Simulation summary

Bi2Te3 (R-3m), sheet, 3 layers by DFT-PBE -> E_vac − E_CBM 4.44 eV [lab value: Bi2Te3 (R-3m): electron affinity = 5.2 eV]